DFT results

1. F diffusion along the coincidence interface of Ir(111) with Ti-terminated TiN(111), matched at 16:13 surface cells, rotated by 13.9°, TiN strained by 0.8% and 0.8%: r2SCAN meta-GGA (remark: this method missed its lab check; an idealized interface) Em of interstitial F along [-101] 2.22 eV, Em of interstitial F along [1-21] 2.22 eV
2. F diffusion along the coincidence interface of Rh(111) with N-terminated WC-type TaN(0001), matched at 16:13 surface cells, rotated by 13.9°, TaN strained by 1.5% and 1.5%: r2SCAN meta-GGA (remark: this method missed its lab check; an idealized interface; some host atoms leave their sites in the lowest form; the defect probably lies lower away from the interface) Em of interstitial F along [-101] 0.89 eV, Em of interstitial F along [1-21] 0.89 eV